Computed values

We ran SevenNet-0 (machine-learned potential) on Sn3SiGe4 (Amm2) and found that its formation energy from the elements is 0.07 eV per atom.